Calculated properties

- NH2⁺ + Rh(NH2)2 + 2e⁻ fragmentation channel of gas-phase Rh(NH2)3 under electron impact: CCSD(T)//ωB97X-D3(BJ) (remark: not checked against measurements) thermodynamic threshold (T = 0 K) 14.11 eV
- the gas-phase ion-pair formation e⁻ + BH2(CO) → BH(CO)⁺ + H⁻ + e⁻: ωB97M-V//ωB97X-D3(BJ) (remark: not checked against measurements) thermodynamic threshold (T = 0 K) 12.26 eV
- the gas-phase dissociative electron attachment e⁻ + iPr-fmd → (CH3)2CHNCHN⁻ + iPr, parent molecule: the neutral radical of the N,N'-diisopropylformamidinato ligand: PBE0-D3(BJ)//ωB97X-D3(BJ) (remark: not checked against measurements) thermodynamic threshold (T = 0 K) 1.31 eV
- reaction ScHCl2(g) + e⁻ → ScHCl⁻(g) + Cl(g): CCSD(T)//ωB97X-D3(BJ) (remark: not checked against measurements) thermodynamic threshold (T = 0 K) 4.21 eV
- gas-phase ion-pair formation e⁻ + AlMe3(C2H4) → AlMe2(C2H4)⁺ + CH3⁻ + e⁻: CCSD(T)//ωB97X-D3(BJ) (remark: not checked against measurements) thermodynamic threshold (T = 0 K) 8.92 eV
- gas-phase dissociative ionization e⁻ + Pd(hfac)2 → Pd(hfac)⁺ + hfac + 2 e⁻, hfac: hexafluoroacetylacetonato: r2SCAN-D4//ωB97X-D3(BJ) (remark: not checked against measurements) thermodynamic threshold (T = 0 K) 12.29 eV
- electron-impact ion-pair formation from gas-phase HfH2 giving HfH⁺ and H⁻: CCSD(T)//ωB97X-D3(BJ) (remark: not checked against measurements) thermodynamic threshold (T = 0 K) 8.97 eV
- electron-impact dissociative attachment of ZnHCl gas forming ZnH and Cl⁻: CCSD(T)//ωB97X-D3(BJ) (remark: not checked against measurements) thermodynamic threshold (T = 0 K) 1.18 eV
- the gas-phase dissociative ionization e⁻ + SiMe3(NCO) → SiMe2(NCO)⁺ + CH3 + 2 e⁻: r2SCAN-D4//ωB97X-D3(BJ) (remark: not checked against measurements) thermodynamic threshold (T = 0 K) 10.26 eV
- gas-phase ion-pair formation e⁻ + GaMe2(OH) → GaMe2⁺ + OH⁻ + e⁻: B2GP-PLYP-D3(BJ)//ωB97X-D3(BJ) (remark: not checked against measurements) thermodynamic threshold (T = 0 K) 8.82 eV
- the gas-phase dissociative electron attachment e⁻ + EtCHO → C2H5 + HCO⁻, parent molecule: propanal: r2SCAN-D4//ωB97X-D3(BJ) (remark: not checked against measurements) thermodynamic threshold (T = 0 K) 3.04 eV
- gas-phase dissociative ionization e⁻ + MoO2EtCl → Mo(O)EtCl + O⁺ + 2 e⁻: r2SCAN-D4//ωB97X-D3(BJ) (remark: not checked against measurements; a ground state's spin is unsure) thermodynamic threshold (T = 0 K) 20.52 eV